Calculated properties

Calculations on the boron nitride(100) surface in F-43m (18.0 Å slab, relaxed in the 1×1 cell, cut between atomic planes 0.90 Å apart, with B outermost on one side and N on the other, on the side cut with N outermost, for the B atom 0.75 Å below the outermost atom) with r2SCAN (remark: may depend on the slab's thickness) yield an outward displacement from the bulk site of 0.04 Å, a lateral displacement from the bulk site of 0.00 Å, a Bader charge of 2.25 e, a shortest B-N distance of 1.486 Å and an atomic magnetic moment of 0.02 μB.